Computed values

- rhombohedral graphite (C) in R3̄m, rhombohedral: BEEF-vdW (remark: doubtful: it relaxed to a cell whose proportions differ from the given one's by over 8%) frequency of the lowest Γ-point optical mode (negative values denote imaginary frequencies) 859.8 1/cm